First-principles data

Formula  System  Method  Remark  Phonon thermal conductivity degradation (T = 300 K) [%]  Excess thermal resistivity at room temperature [m K/kW]
sapphire (aluminum(III) oxide)  Cᵢ, charge state -2, free-carrier scattering neglected, defect concentration 1 × 10²⁰ cm⁻³, directionally averaged  PBEsol (partly with r²SCAN force constants) + T-matrix and Boltzmann transport  the same calculation in r2SCAN missed its lab check on dopants that give free carriers; the defect's scattering is probably a little low  30  12